We ran HSE06 on KSrLaWO6 (space group P42/nnm) and found that its enthalpy of formation is -2.7 eV per atom.
When YCoGe (space group Pnma) is calculated with r2SCAN, the enthalpy of formation is -0.6 eV per atom.
We ran r2SCAN+rVV10 on Ni2Sb3Te (space group Pm) and found that its enthalpy of formation is -0.2 eV per atom.
When CuIn₂AsS₂ (space group I4̄m2) is calculated with r2SCAN, the enthalpy of formation is -0.5 eV per atom.
When MgPo (space group F4̄3m) is calculated with r2SCAN, the enthalpy of formation is -0.8 eV per atom.
We ran r2SCAN on Pr₂Cu₇Al₃ (space group P2/m) and found that its enthalpy of formation is -0.4 eV per atom.
When AgMg2InTe4 (space group I-42m) is calculated with r2SCAN+rVV10, the enthalpy of formation is -0.7 eV per atom.
We ran r2SCAN on Y2Mo2O7 (space group Fd-3m) and found that its enthalpy of formation is -2.9 eV per atom.